Simulation summary

We ran r2SCAN on a Ga atom (bonded to 4 O; 3.28 Å from the defect) at an O vacancy (charge 0; the missing O was bonded to 2 Ga and 1 Zn; nearest metals Ga at 1.2 Å, Ga at 1.6 Å, Zn at 2.5 Å, Ga at 3.1 Å and Ga at 3.3 Å) in amorphous Ga-Zn-O with Ga:Zn = 5:1 (remark: not checked against measurements; a learned potential made the glass; with the core hole its sign may differ) and found that its initial-state Ga 1s core-level binding energy shift relative to the Ga average in the defect-free film is 0.14 eV and its initial-state contribution to the Ga 1s binding energy shift, referenced to the same atom with no defect present is -0.12 eV.

We ran transition-state theory with Eckart tunneling on PBE0-D3(BJ)//ωB97X-D3(BJ) on the reaction of IrCl3 with HCOOH to form Ir(HCOO)Cl2 and HCl in the gas phase (remark: the same calculation in ωB97M-V missed its lab check on rates; overstated, as the saddle lies below the reactants; strong spin-orbit coupling is left out) and found that its log10(k∞/cm³ molecule⁻¹ s⁻¹) at 100 °C is -14.5, its log10(k∞/cm³ molecule⁻¹ s⁻¹) at 200 °C is -14.5, its log10(k∞/cm³ molecule⁻¹ s⁻¹) at 300 °C is -14.5 and its log10(k∞/cm³ molecule⁻¹ s⁻¹) at 400 °C is -14.4.

When the band of the twist of CH2 bonded to C and Si (mixed with the rock of CH3 bonded to C; the higher in wavenumber of 2 such; one mode per cell) at the reacting site after the step Si-H* + Si(nPr)Cl3 → Si-Si(nPr)Cl2* + HCl on H-terminated Si(100)-(2×1) (one H per dimer atom) (1.2 nm² surface cell) is calculated with r2SCAN+rVV10 (remark: not checked against measurements; the product may have lower forms), the IIR per cell (E ⊥ surface) is 1.0 km/mol.

When an α-In2Se3-type monolayer of Ga2Te3 (in a form with both metals fourfold, on its own relaxed lattice) is calculated with r2SCAN+rVV10 (remark: not checked against measurements; the gap closes away from the polar form, so it's sensitive to the k-mesh; the polar form is unstable), the E − E_polar is -120.67 meV per 5-atom cell.

We ran r2SCAN on an O atom (bonded to 2 In and 1 Ga; to 2 In and 2 Ga without the defect; 2.48 Å from the defect) at an O vacancy with one H 3.7 Å away (charge -1; as H on metal; the missing O was bonded to 2 In and 1 Ga; the metals nearest to the vacant site are In at 2.0 Å, In at 2.0 Å, In at 3.4 Å, In at 3.4 Å and In at 3.5 Å) in amorphous In-Ga-O with In:Ga = 3:1 (remark: not checked against measurements; a learned potential made the glass; metals trap two of the electrons, and in HSE06 such forms are almost never as stable as charge +1; without the cell's charged background, about 0.2 eV higher per unit of positive charge; with the core hole its sign may differ) and found that its initial-state O 1s core-level binding energy shift relative to the O average in the defect-free film is -0.24 eV and its initial-state contribution to the O 1s binding energy shift, referenced to the same atom with no defect present is -0.66 eV.

We ran optB88-vdW on rev-vdW-DF2 geometries on an ordered monolayer of the alkyne C14H26 (R-C≡CH → RCC* + ½ H2, R = dodecyl) on clean silver (111) surface (coverage 4.63 molecules nm⁻², 1 per surface cell) (remark: not checked against measurements) and found that its per-molecule reaction energy ΔEr (from the uncoated surface and gaseous reactant, ΔEr < 0 favorable) is -1.43 eV.

When Na on Ca's site next to O on F's site in CaF2 (Fm-3m) (charge +2) is calculated with r2SCAN (remark: such values missed their lab check, which had only other elements; HSE06 may give another structure), the fluorine 1s initial-state core-level shift (CLS) in binding energy with respect to the pristine crystal, for the one atom with the lower value among 2 inequivalent types 3.4 Å from the center of the defect is 0.71 eV, the initial-state F 1s core-level binding energy shift relative to the pristine crystal for an atom 3.4 Å from the defect center (higher value of 2 inequivalent site types at that distance) is 1.27 eV, the Ca 2p XPS binding energy shift from the pristine host (initial-state approximation, one atom 3.5 Å away from the defect center) is 0.77 eV, the initial-state contribution to the F 1s XPS binding-energy shift from the pristine crystal, averaged over 2 atoms 3.6 Å from the defect centre is 1.09 eV, the Ca 2p XPS binding energy shift from the pristine host (initial-state approximation, one atom 4.0 Å away from the defect center) is 1.13 eV and the initial-state contribution to the F 1s XPS binding-energy shift from the pristine crystal, averaged over 2 atoms 4.0 Å from the defect centre is 1.14 eV.

We ran PBE0-D3(BJ)//ωB97X-D3(BJ) on the gas-phase protolysis WF6 + CH3CH2OH → W(CH3CH2O)F5 + HF (remark: the same calculation in ωB97M-V missed its lab check on activation energies) and found that its activation enthalpy at 298 K relative to the separated reactants on the singlet surface is 49.1 kJ mol⁻¹.

When the gas-phase protolysis WOF4 + CH3C(O)OH → WO(CH3C(O)O)F3 + HF is calculated with PW6B95-D3(BJ)//ωB97X-D3(BJ) (remark: the same calculation in ωB97M-V missed its lab check on transition metals' reaction enthalpies), the ΔH of reaction at 298 K is 2.0 kJ mol⁻¹.

We ran BEEF-vdW on rev-vdW-DF2 geometries on an ordered monolayer of the carboxylic acid C5H10O2 (R-COOH → RCOO* + ½ H2, R = butyl) on bare CoSi2(111), ending in a Si-Co-Si trilayer (coverage 3.28 molecules nm⁻², 2 per surface cell) (remark: not checked against measurements) and found that its per-molecule reaction energy ΔEr (from the uncoated surface and gaseous reactant, ΔEr < 0 favorable) is -1.06 eV and its work function Φ of the uncoated substrate is 5.37 eV.

We ran rev-vdW-DF2 on an ordered monolayer of the thiol C4H10S (R-SH → RS* + H*, R = butyl, H* on a surface anion) on unmodified ZrO2(001) in the monoclinic phase (coverage 2.48 molecules nm⁻², 2 per surface cell) (remark: this kind of calculation missed its lab check; such changes were mostly too negative; the surface may rebuild to a lower form) and found that its ΔΦ (vacuum level shift, no band bending) is -0.74 eV.

We ran PBEsol on the band of the N-H stretch of hydrogen-bonded NH2 bonded to Hf and Si (the higher in wavenumber of 2 such; one mode per cell) at the reacting site after the step N-HfCl3* + NH3 → N-HfCl2(NH2)* + HCl (earlier: HfCl4 binds at N-H and loses Cl as HCl) on β-Si3N4(0001) with 6.0 NH2 and 6.0 NH per nm² (1.5 nm² cell) (remark: not checked against measurements; the product may have lower forms; rough, from few k-points) and found that its IR intensity per cell summed over both in-plane directions is 37 km/mol.